Computed values

Fluorine atoms randomly occupying cobalt lattice sites in cobalt disilicide (No. 225) (Co-site fraction 36%, overall site fraction 12.1/100) was studied in r²SCAN on PBEsol geometries (remark: the lattice partly rebuilt itself on relaxing; a cell changed shape, which a film might not allow), where its density of states at the Fermi level equals 0.21 states/(eV atom). Substitutional Si on the B site adjacent to a vacant N site in h-boron nitride (at the measured lattice, charge -1, spin 1/2, about C2 symmetry, nucleus: N with 2 B at 1.42 to 1.43 Å and 1 Si at 1.86 Å, 1.86 Å from the atom with the most spin, mean of 2 alike) was studied in r²SCAN on HSE06 geometries (remark: in a test radical the isotropic part was over 25% off the all-electron value), where its isotropic ¹⁴N hyperfine coupling a equals 9.57 MHz and its axial ¹⁴N hyperfine coupling b (A∥ = a + 2b) equals 1.14 MHz. rock-salt MgO with 1 Al and 1 Li on Mg sites in a 16-formula-unit supercell (lowest-energy configuration in the search, zero-stress geometry, symmetry I4/mmm) was studied in r²SCAN+rVV10 (remark: not checked against measurements), where its mean bond length of Mg equals 2.085 Å, its shortest bond of Mg equals 2.036 Å, its effective coordination number of Mg equals 6, its largest displacement of Mg from its ideal site equals 0.04 Å, its mean bond length of Li equals 2.160 Å and its shortest bond of Li equals 2.126 Å. gaseous ScCp (name: (cyclopentadienyl)scandium) was studied in binary-encounter-Bethe (BEB) theory on G0W0 levels//ωB97X-D3(BJ) (remark: not checked against measurements), where its total electron-impact ionization cross section at 8 eV equals 1.37 Å², its total electron-impact ionization cross section at 10 eV equals 2.70 Å², its total electron-impact ionization cross section at 12 eV equals 4.11 Å², its total electron-impact ionization cross section at 15 eV equals 6.21 Å², its total electron-impact ionization cross section at 20 eV equals 9.56 Å² and its total electron-impact ionization cross section at 30 eV equals 13.9 Å². An O atom (bonded to 2 Hf at 1.90 to 1.94 Å with an angle of 137°; 2.7 Å from the defect's centre; 0.9 Å into the monoclinic HfO2 from the interface) at an O vacancy (charge 0; 3.5 Å into the monoclinic HfO2 from the interface) in a stack of amorphous SiO2 with a monoclinic HfO2(001) overlayer was studied in PBEsol ΔSCF on HSE06 geometries (remark: atoms' shifts narrowly missed their lab check; one small model of the interface), where its core-level O 1s binding-energy shift (relative to the mean line inside the monoclinic HfO2 without the defect) equals -0.46 eV, its initial-state part of the O 1s shift (relative to the mean line inside the monoclinic HfO2 without the defect) equals -0.44 eV and its final-state (screening) part of the O 1s shift (relative to the mean line inside the monoclinic HfO2 without the defect) equals -0.02 eV. A Ga-on-As antisite defect adjacent to substitutional Zn on the Ga site in zinc-blende gallium(III) arsenide (No. 216) (lowest-energy configuration for each charge state) was studied in r2SCAN (remark: the spin is unsure), where its relaxation volume (charge +1, Fermi level at the valence band top) equals 6.8 Å³, its relaxation volume (charge +1, Fermi level at the conduction band bottom) equals 24.5 Å³, its slope of the formation energy with tensile biaxial strain in the (001) plane (charge +1, Fermi level at the valence band top) equals -35 meV/%, its slope of the formation energy with tensile strain under uniaxial stress along [110] (charge +1, Fermi level at the valence band top, minimum over orientations) equals -35 meV/% and its slope of the formation energy with tensile strain under uniaxial stress along [110] (charge +1, Fermi level at the valence band top, maximum over orientations) equals 0 meV/%. Substitutional Ge on the Zr site in monoclinic zirconium dioxide (No. 14) (neutral charge state) was studied in HSE06, where its on-site force constant of Ge (softest direction) equals 16.9 eV/Å², its on-site force constant of Ge (intermediate direction) equals 22.4 eV/Å² and its on-site force constant of Ge (stiffest direction) equals 25.5 eV/Å². An ordered monolayer of the alcohol C10H5F17O (R-OH → RO* + H*, R = 1H,1H,2H,2H-perfluorodecyl, H* on a surface anion) on bare tetragonal SrTiO3(001), TiO2-ended was studied in rev-vdW-DF2 (remark: this kind of calculation missed its lab check), where its packing density with the lowest energy per molecule (out of 1.65, 2.2 and 3.3) equals 1.65 molecules/nm². Within optB88-vdW//rev-vdW-DF2, atomic Cl adsorbed on Al/Ni-terminated NiAl(110) precovered with 7.5 Cl per nm² (0.94 nm² cell) (remark: the same calculation in rev-vdW-DF2 missed its lab check on clean surfaces) is found to have an adsorption energy (negative if bound) of -3.60 eV and a change in adsorption energy from the clean surface (positive if weaker) of -0.31 eV. ZnO (wurtzite), Y content 12.5% of cation sites, compensating cation vacancies 6.25% of cation sites (stress-free, single Zn39Y6O48 special quasirandom structure, collective polarization reversal through the hexagonal-BN-like intermediate) was studied in r²SCAN+rVV10 (remark: includes an atom's hop to another site), where its volume per cation site (at the transition state) equals 22.97 Å³, its c/a ratio (at the transition state) equals 1.294 and its theoretical band gap (at the transition state) equals 1.58 eV. Within r²SCAN ΔSCF on r²SCAN+rVV10 geometries, a surface S atom (bonded to H and Ge, and to Al of the adsorbate; 0.2 Å below the adsorbate-free surface's top heavy atom) beside the adsorbed product of the step S-H* + AlMe3 → S-AlMe2* + CH4 on Ge(100)(2×1) with 0.5 ML SH and 0.5 ML H paired on each dimer, with SH confined to one side of the row (coverage 0.78 × 10¹⁴ cm⁻²) (remark: its lab check passed, but had no case like this; the product may have lower forms) is found to have a core-level S 2p3/2 binding energy (from the vacuum level of the adsorbate-free surface, calibrated to one measured line) of 168.00 eV. Within DD-PBE0 on HSE06 geometries, Ge on Si's site next to S on Si's site in diamond cubic Si (Fd-3m) (charge +1, spin 1/2, about C3v symmetry, nucleus: Si with 3 Si at 2.35 Å and 1 Ge at 2.36 Å, 2.36 Å from the atom with the most spin, mean of 3 alike) (remark: the isotropic part lacks core polarization) is found to have an isotropic ²⁹Si hyperfine coupling a of 9.04 MHz and an axial ²⁹Si hyperfine coupling b (A∥ = a + 2b) of 0.39 MHz. Within r2SCAN, an O atom (neighbours Ga at 1.84 Å (which has 4 O), Ga at 1.89 Å (4 O), Zn at 2.01 Å (4 O); H at 2.19 Å; 2.19 Å from the defect) at interstitial H (charge -1; as H on metal; nearest metals In at 1.7 Å, Ga at 1.8 Å, Ga at 2.5 Å, Zn at 3.1 Å and Ga at 3.4 Å) in amorphous In-Ga-Zn-O (In:Ga:Zn = 1:2:1) (remark: such values missed their lab check; a learned potential made the glass; usually not the lowest form at this charge; includes a lasting rearrangement of the glass) is found to have a quadrupole coupling C_Q of ¹⁷O of -4.78 MHz and a field-gradient asymmetry η of 0.61. Substitutional Al on the Sn site adjacent to substitutional Ga on the Sn site in rutile stannic oxide (No. 136) (charge -1, spin 1/2, about Cs symmetry, nucleus: Sn with 6 O at 2.06 to 2.10 Å, 3.69 Å from the atom with the most spin) was studied in r²SCAN on HSE06 geometries, where its net spin on the atom (in its Voronoi cell) equals -0.001 electrons. The substitutional-interstitial Cu-N pair (Cu on the Mo site) in molybdenum (No. 229) (supercell size: 108 sites) was studied in RPBE on rescaled r²SCAN geometries (remark: not checked against measurements; the interaction reaches far, so further shells and periodic images may matter; only an order of magnitude, with no vibrational entropy), where its log10 of the equilibrium pairing constant (the pairs' concentration over the product of the lone atoms', all per host atom, in dilute solution at 100 °C) equals 8.8 and its log10 of the equilibrium pairing constant (the pairs' concentration over the product of the lone atoms', all per host atom, in dilute solution at 400 °C) equals 5.0. Within HSE06-D3(BJ)//r²SCAN+rVV10, the etch step (*O)2SiF2 + HF(g) + NH3(g) → (*O)SiF3 + *OH + NH3(g) (HF breaking the Si-O back bond, with NH3 as the proton's relay; once the site has reacted with 1 HF) on SiO2(101) (α-cristobalite) with a surface hydroxyl density of 4.9 nm⁻² in the form of single silanols (surface unit cell of 1.63 nm²) (remark: r2SCAN+rVV10 missed its lab check on barriers; a higher saddle may lie on the way) is found to have an activation barrier (from the adsorbed state) of 0.69 eV, a transition-state energy (relative to the separated reactants) of -0.90 eV, a reverse barrier (from an intermediate) of 0.49 eV and an overall barrier (largest rise from any state to a later one, desorption included) of 1.32 eV.